Calculated properties

According to vdW-DF2, Ba2ScAsO6 [Fm-3m] has a volume of 14 Å³/atom.
At the DFT (PBEsol) level, NaH₃N₃C₃O₃Cl [R3m] (-1.5% biaxial strain in the (0001) plane) (remark: without LO-TO splitting) shows a top optical phonon of 3099 cm-1.
According to optB86b-vdW, MoVS₂Se₂ [P3m1] (at 2 GPa) has a net moment of 0.1 μB/atom.
At the HSE06 hybrid DFT level, aluminum thiophosphate [I4̄] (-3% biaxial strain in the (001) plane) shows a calculated band gap of 3.5 eV.
According to DFT (PBEsol), cesium bromide [P6₃/mmc] (started as wurtzite) has a volume of 58 Å³/atom.
According to DFT-LDA, manganese aluminum [Pm3̄m] (-1% biaxial strain in the (111) plane) (remark: without LO-TO splitting) has a top optical phonon of 369 cm-1.
At the DFT-LDA level, IrPdCuAl [F-43m] shows a density of states within about 0.2 eV of the Fermi level of 0.360 states/eV per atom and a mean Fermi velocity of 5.626 10⁵ m/s.
According to rVV10, GaBr₂Cl [P1] (remark: without LO-TO splitting) has a top optical phonon of 256 cm-1.
According to DFT (PBEsol), ordered Mg₀.₂Cd₀.₈Te [R3m] (+1.5% uniaxial strain along [1-100]) has a volume of 34 Å³/atom.
At the HSE06+BSE level, Cs₂KInCl₆ [R3̄] shows a binding energy of the lowest direct exciton of 1.663 eV, an energy of the lowest bright exciton of 3.874 eV and a refractive index at 589 nm with excitons of 1.762.
At the BLYP level, Zr₂WGe₂Si₄ [C222] (remark: doubtful: it includes the strain energy of another functional's geometry) shows an energy of formation of -0.1 eV/atom.
At the HLE17 level, Pb₄PBiO [I4mm] shows a calculated band gap of 0.0 eV.